First-principles data

Q: What does HSE06 (partly with r2SCAN force constants) + T-matrix and Boltzmann transport give for interstitial B in wurtzite AlN (space group P63mc) (charge +1, no free-carrier scattering, averaged over directions) (remark: the same calculation in r2SCAN missed its lab check on dopants that give free carriers; the defect's scattering is probably a little low)?
A: The defect concentration n_d that lowers κ_L by 10% at room temperature is 5.1e+18 cm⁻³ and the defect concentration n_d that lowers κ_L by 50% at room temperature is 8.4e+19 cm⁻³.

Q: What does r2SCAN-D4//ωB97X-D3(BJ) give for the gas-phase DEA reaction Ru(O)H + e⁻ → RuO⁻ + H (remark: not checked against measurements)?
A: The reaction threshold energy from thermochemistry at 0 K is 1.55 eV.

Task: estimate the HSE06 on r2SCAN+rVV10 geometries result for rock salt Al0.67Sc0.33N with Be on 8.33% of the cation sites and O on 8.33% of the anion sites (stress-free, one quasi-random Al28Sc16Be4N44O4 cell) (remark: this method missed its lab check).
Answer: calculated band-gap energy (counting any defect levels) 2.74 eV

Q: What does r2SCAN+rVV10 give for the reaction SiCl3* + H* → SiCl2* + HCl(g) (elimination from an adsorbed fragment; the group's Cl leaves with the other site's H, and its Si atom bonds to that site) at two bonded surface atoms (Ge-SiCl3 and Ge-H) on otherwise hydrogen-terminated Si(110) surface (1.25 nm² supercell) (remark: not checked against measurements)?
A: The energy of the separated products relative to the initial state is 2.36 eV, the reaction energy (to the adsorbed products, before desorption) is 2.17 eV and the desorption energy of the gaseous byproduct is 0.19 eV.

Task: estimate the GGA-PBEsol result for a coherent, periodic (111) multilayer of perovskite-phase SrTiO3 and LaScO3 (1 and 1 cation planes in turn, stress-free, space group Pc, pseudocubic axes a ≤ b ≤ c) (remark: the same calculation in r2SCAN+rVV10 missed its lab check; the cell is polar, so this may be a frozen ferroelectric's response; omits the quantum motion that keeps real SrTiO3 non-polar).
Answer: polar soft-mode frequency ω_SM along a 132 1/cm, soft-mode frequency (E ∥ b) 161 1/cm, frequency of the soft mode polarized along c 161 1/cm, relative weight of the soft mode in the phonon part of the permittivity (E ∥ a) 0.15, soft-mode fraction of the ionic dielectric constant along b 0.10 and fraction of the c-axis ionic permittivity due to the soft mode 0.10

Task: estimate the GGA-PBEsol result for In on C's site in 4H-SiC (space group P63mc) (4H polytype, hexagonal (h) C site, charge -1) (remark: from a small supercell, whose images affect the defect strongly).
Answer: on-site spring constant k_min of indium in the most compliant direction 21.5 eV/Å², middle eigenvalue of the on-site force-constant matrix of In 23.1 eV/Å² and In self-force constant along the stiffest principal axis 23.1 eV/Å²

Task: estimate the unimolecular rate theory on CCSD(T)//PBE0-D3(BJ) result for gaseous ScBr3 (partial pressure 10 Pa in 100 Pa of N2) (remark: the same calculation in ωB97M-V missed its lab check on main-group rates; the vapour is mostly oligomers, which may decompose faster; faster routes may be missing; the program warned about an electronic state).
Answer: log10 of the upper limit to the total single-step unimolecular decomposition rate via monomers in s⁻¹ at 100 °C -56.6, log10 of the upper limit to the total single-step unimolecular decomposition rate via monomers in s⁻¹ at 200 °C -40.5, log10 of the upper limit to the total single-step unimolecular decomposition rate via monomers in s⁻¹ at 300 °C -30.1 and log10 of the upper limit to the total single-step unimolecular decomposition rate via monomers in s⁻¹ at 400 °C -22.8

Task: estimate the harmonic transition-state theory on r2SCAN+rVV10//rev-vdW-DF2 result for the surface reaction CH2NCHC(CH2)O_ads → CH2C(O)CHNCH_ads + H_ads on single-crystal Cu(111) (remark: the same calculation in rev-vdW-DF2 missed its lab check on barriers).
Answer: log10 k_f(200 °C) in s⁻¹ 0.5, log10 k_f(300 °C) in s⁻¹ 2.8, log10 k_f(400 °C) in s⁻¹ 4.4 and log10 of the backward rate constant in site⁻¹ s⁻¹ at 300 °C and unit coverages 7.6